According to r²SCAN, the pair formed by an off-center F_Ir substitutional defect and an interstitial C atom in iridium (Ir) in Fm$\bar{3}$m, #225 (108-site supercell, C–F distance 3.89 Å, no shared host neighbors, C coordinated by 6 Ir and F by 3 Ir) has a displacement of F off the lattice site of 0.62 Å.